Within PBEsol, a neutral cadmium interstitial in wurtzite cadmium sulphide (36-atom cell) is found to have a displacement d$_{max}$ of the most displaced host atom of 0.153 Å.
Neutral hydrogen in an interstitial position in ordered Al$_{0.75}$Ga$_{0.25}$N [#221] (32-atom cell) was studied in PBEsol, where its displacement d$_{max}$ of the most displaced host atom equals 0.239 Å.
Within PBEsol, a neutral hydrogen interstitial in lutetium dihydride (LuH$_{2}$) [#139] (under -2% of biaxial strain in the (001) plane, 24-atom cell) is found to have a displacement d$_{max}$ of the most displaced host atom of 0.046 Å.
Within r2SCAN, neutral helium in an interstitial position in Na$_{2}$CdSiO$_{4}$ [#20] (32-atom cell) is found to have a displacement d$_{max}$ of the most displaced host atom of 0.510 Å.
Within LDA, neutral carbon in an interstitial position in W$_{2}$MoN$_{3}$ [#187] (24-atom cell) is found to have a displacement d$_{max}$ of the most displaced host atom of 0.517 Å.
Within PBEsol, a neutral oxygen interstitial in ScInSi$_{2}$O$_{7}$ [#5] (33-atom cell) is found to have a displacement d$_{max}$ of the most displaced host atom of 0.394 Å.
Within PBEsol, a neutral Mg interstitial in wurtzite MgSe [P63mc] (36-atom cell) is found to have a displacement d$_{max}$ of the most displaced host atom of 0.241 Å.
A neutral tungsten interstitial in ordered WS$_{0.25}$Se$_{1.75}$ [#156] (36-atom cell) was studied in rev-vdW-DF2, where its displacement d$_{max}$ of the most displaced host atom equals 1.961 Å.
Neutral oxygen in an interstitial position in BaSrAl$_{7}$Ge [#99] (30-atom cell) was studied in PBE, where its displacement d$_{max}$ of the most displaced host atom equals 0.349 Å.
Within PBEsol, a neutral Zn interstitial in MgCd3Zn4O8 [P3m1] (32-atom cell) is found to have a displacement d$_{max}$ of the most displaced host atom of 1.569 Å.
A neutral lithium interstitial in body-centered cubic lithium metal (54-atom cell) was studied in PBE, where its displacement d$_{max}$ of the most displaced host atom equals 1.215 Å.
Within r2SCAN, neutral hydrogen in an interstitial position in AlBN$_{2}$ [#26] (64-atom cell) is found to have a displacement d$_{max}$ of the most displaced host atom of 0.704 Å.
Within PBEsol, a neutral sulfur interstitial in ordered ZnSe$_{0.5}$S$_{0.25}$Te$_{0.25}$ [#6] (32-atom cell) is found to have a displacement d$_{max}$ of the most displaced host atom of 1.009 Å.
Within PBE, a neutral F interstitial in ZnSiSb2 [R3m] (28-atom cell) is found to have a displacement d$_{max}$ of the most displaced host atom of 1.256 Å.
A neutral Li interstitial in YScInN3 [P3m1] (24-atom cell) was studied in PBEsol, where its displacement d$_{max}$ of the most displaced host atom equals 0.247 Å.
Within PBEsol, neutral hydrogen in an interstitial position in Ge$_{2}$SiC [#31] (32-atom cell) is found to have a displacement d$_{max}$ of the most displaced host atom of 1.530 Å.
Within PBEsol, a neutral H interstitial in beta-tin Si [I41/amd] (32-atom cell) is found to have a displacement d$_{max}$ of the most displaced host atom of 0.424 Å.
Neutral carbon in an interstitial position in laitakarite (Bi$_{4}$Se$_{3}$) [#166] (28-atom cell) was studied in PBE+D3(BJ), where its displacement d$_{max}$ of the most displaced host atom equals 0.978 Å.
A neutral molybdenum interstitial in molybdenum phosphide (MoP) [#38] (under +2% of biaxial strain in the (10-10) plane, 32-atom cell) was studied in PBE, where its displacement d$_{max}$ of the most displaced host atom equals 0.626 Å.
Within PBE, a neutral indium interstitial in InAl$_{2}$P$_{3}$ [#156] (24-atom cell) is found to have a displacement d$_{max}$ of the most displaced host atom of 1.494 Å.
Within PBEsol, neutral copper in an interstitial position in aluminium phosphate (AlPO$_{4}$) [#82] (under -1.5% of biaxial strain in the (001) plane, 48-atom cell) is found to have a displacement d$_{max}$ of the most displaced host atom of 0.185 Å.
A neutral F interstitial in GaGe2SbTe5 [P3m1] (36-atom cell) was studied in rVV10, where its displacement d$_{max}$ of the most displaced host atom equals 1.024 Å.
Within r2SCAN+D3(BJ), a neutral Li interstitial defect in WVS4 [P-6m2, hexagonal] (cell size N_atoms = 24) (remark: doubtful: the cells may differ in a second way, such as a distortion that only some of them made, so their differences needn't come from the stated change) is found to have a displacement d$_{max}$ of the most displaced host atom of 0.936 Å.
Neutral carbon in an interstitial position in ordered Hf$_{0.5}$Ti$_{0.5}$Si$_{2}$ [#22] (36-atom cell) was studied in PBEsol, where its displacement d$_{max}$ of the most displaced host atom equals 0.282 Å.
Within PBEsol, a neutral O interstitial in Ag2O [P42/nnm] (under +1.5% of biaxial strain in the (001) plane, 24-atom cell) is found to have a displacement d$_{max}$ of the most displaced host atom of 0.468 Å.
Within PBEsol, neutral lithium in an interstitial position in Ge$_{2}$Si [#74] (30-atom cell) is found to have a displacement d$_{max}$ of the most displaced host atom of 0.096 Å.
Within PBEsol, a neutral sulfur interstitial in ordered PbS$_{0.5}$Se$_{0.5}$ [#166] (28-atom cell) is found to have a displacement d$_{max}$ of the most displaced host atom of 1.006 Å.
Within PBE, a neutral oxygen interstitial in monoclinic sodium hydroxide (24-atom cell) is found to have a displacement d$_{max}$ of the most displaced host atom of 0.300 Å.
A neutral S interstitial in InS [C2/m] (under +1% of biaxial strain in the (001) plane, 36-atom cell) was studied in PBE+D3(BJ), where its displacement d$_{max}$ of the most displaced host atom equals 0.812 Å.
A neutral Mg interstitial in MgZn5O6 [P3m1] (36-atom cell) was studied in PBEsol, where its displacement d$_{max}$ of the most displaced host atom equals 0.745 Å.
Neutral nitrogen in an interstitial position in PtAu [#166] (32-atom cell) was studied in r2SCAN, where its displacement d$_{max}$ of the most displaced host atom equals 0.249 Å.
A neutral tellurium interstitial in BiSb$_{3}$SeTe$_{5}$ [#8] (30-atom cell) was studied in PBE+D3(BJ), where its displacement d$_{max}$ of the most displaced host atom equals 2.589 Å.